DFT results

Task: estimate the DFT-PBEsol result for YGa2 in P6/mmm (+3.6% biaxial strain in the (0001) plane).
Answer: lattice strain Δd/d_0 of the (0001) planes -7.609 %

Q: What does rev-vdW-DF2 give for carbon (C) in R-3m (biaxial ε_∥ = -4.5%, (0001) plane)?
A: The lattice strain Δd/d_0 of the (0001) planes is -1.263 %.

Q: What does DFT-PBEsol give for ordered Sc0.5Ga0.5N in R-3m (biaxial ε_∥ = +1%, (0001) plane)?
A: The lattice strain Δd/d_0 of the (0001) planes is -0.479 %.

Q: What does DFT-r2SCAN give for wurtzite SiGe in P63mc (-1.6% biaxial strain in the (0001) plane)?
A: The lattice strain Δd/d_0 of the (0001) planes is 0.448 %.

Task: estimate the DFT-PBEsol result for hexagonal sodium phosphide in P6_3/mmc (biaxial ε_∥ = +2%, (0001) plane).
Answer: lattice strain Δd/d_0 of the (0001) planes -0.382 %

Task: estimate the DFT-PBEsol result for InBPSb in R3m (-1.5% biaxial strain in the (0001) plane).
Answer: lattice strain Δd/d_0 of the (0001) planes 0.608 %

Task: estimate the DFT-r2SCAN result for alpha-germanium telluride in R3m (biaxial ε_∥ = +2.4%, (0001) plane).
Answer: lattice strain Δd/d_0 of the (0001) planes -2.344 %

Q: What does DFT-PBEsol give for rocksaline MgMoN2 (biaxial ε_∥ = -1%, (0001) plane)?
A: The lattice strain Δd/d_0 of the (0001) planes is 0.358 %.